TiSi₃O₈ (space group C222); PBEsol; volume 9.3 Å³/atom
ScInN2 (space group P4/mmm), +1.5% uniaxial strain along [001]; MS2; mean electron effective mass 0.10 m_e
L12 AuPd₃; EAM (force field); shear modulus (Hill average) 41.52 GPa; Young's modulus (Hill average) 115.8 GPa; elastic constant C11 213.5 GPa; elastic constant C12 166.4 GPa; elastic constant C44 60.70 GPa
HfNbTi₂O₈ (space group Pmmm), +1% isotropic strain within the (100) plane; PBE; net magnetic moment 0.03 μB/atom